Simulation summary

formula, symmetry, method, remark, conduction-band effective mass [m0]
Mg4 S5 Sn1, Immm, HSE, -, 0.36
H1 Lu1 O1, R-3m, GGA-PBEsol, -, 0.69
Ag1 Hg2 Lu1 S2 Se2, Cm, MS0, doubtful: the gap is so narrow that the bands may be inverted, 0.09
Ag1 Hg1 P1 Te4, Pc, DFT-LDA, -, 0.06
Ge1 Mg4 Se5, I4/m, HISS, -, 0.15
Ba1 Br5 Cl1 Pb2, Cm, SCAN+rVV10, -, 0.78
ordered KSi₀.₅Ge₀.₅H₃, Pm, PBEsol+D3, -, 1.04
H2 K2 Se1, C2/c, DFT-LDA, -, 0.60